Computed values

Task: estimate the WC result for substitutional Lu on the Ba site in Nb5Ba2O9 (P4/mmm, No. 123) (1 in 4).
Answer: electronic DOS in a window of about ±0.4 eV centered on the Fermi energy 0.252 states/eV per atom